Calculated properties

According to r2SCAN, an O atom (bonded to 3 In at 2.12 to 2.38 Å) in low-density non-crystalline InGaZnO₄ (mass density 4.75 g/cm³) (defect-free, melt-quenched sample 3) (remark: such values missed their lab check; a learned potential made the glass) has a ¹⁷O quadrupolar coupling constant C_Q of 5.68 MHz and a quadrupolar asymmetry parameter ηQ of 0.35. According to LAK on r²SCAN geometries, an O atom (bonded to 2 Ga and 1 Zn; 3.64 Å from the defect) at an O vacancy (charge +2; the missing O was bonded to 2 In and 1 Zn; nearest metals In at 2.5 Å, In at 2.5 Å, Zn at 2.6 Å, Ga at 2.7 Å and Ga at 3.4 Å) in amorphous oxide with a metal composition of In:Ga:Zn = 2:1:1 (remark: such values missed their lab check; a learned potential made the glass) has a ¹⁷O quadrupolar coupling constant C_Q of 4.48 MHz.